Calculated properties

Compound; Symmetry; System; Method; Remark; Highest Γ-point phonon frequency [cm-1]
ordered NaBa0.5Sr0.5Bi; P-4m2; -; PET-OMAD-S (machine-learned potential); without LO-TO splitting; 145
Ru2AlSi; Fm-3m; +0.5% uniaxial strain parallel to [110]; PBEsol; without LO-TO splitting; 357
thortveitite-type Sc2Ge2O7; C2/m; -; r2SCAN; without LO-TO splitting; 1032
Be2Zn3Se4Te; Imm2; -; PET-MAD-S 1.6+D3(BJ) (machine-learned potential); without LO-TO splitting; 536
ordered In0.5Ga0.5As0.5Sb0.5; R3m; -; r2SCAN; without LO-TO splitting; 221
CaPtBr6; R-3; -; PBEsol; without LO-TO splitting; 225
ZrRuNiZn; F-43m; -; PBEsol; without LO-TO splitting; 212
ordered AgGaS0.5Se1.5; C2; (001)-plane biaxial strain: +1.6%, cell clamped out of plane; HSE06; without LO-TO splitting; 323
AgCd2InS4; I-42m; under biaxial strain of -4.5% in the (001) plane; PBEsol; without LO-TO splitting; 319
Rh2NiGe; P4/mmm; -; PBEsol; without LO-TO splitting; 265
Ta7Mo; Cmmm; under biaxial strain of -2.4% in the (010) plane; PET-OMat-S (machine-learned potential); without LO-TO splitting; 199
Ga4NPAs2; P-4m2; -; r2SCAN; without LO-TO splitting; 454